Calculated properties

PBEsol+U run on Mg6TiO8 in Fm-3m, Ga substituting for Mg, 16.7% Ga finished: total magnetic moment per cell = 1 Bohr magnetons, largest on-site spin moment = 0.639 Bohr magnetons
mBJ run on tetragonal Mg5ZnO6 in P-4m2, point defect P_O (site 1 of 3), 1 out of 12 finished: total magnetic moment per cell = 1 Bohr magnetons, largest on-site spin moment = 0.371 Bohr magnetons
r²SCAN+D3(BJ) run on monoclinic Li3BiO4 in P2/c, point defect F_O (6-fold site), x_F = 6.25% finished: total magnetic moment per cell = 1 Bohr magnetons, largest on-site spin moment = 0.250 Bohr magnetons
HSE06 run on WMo3S4Te4 in Pmm2, neutral Mo-on-Te antisite (next to 3 Mo), 24-atom cell finished: total magnetic moment per cell = 2 Bohr magnetons, largest on-site spin moment = 2.002 Bohr magnetons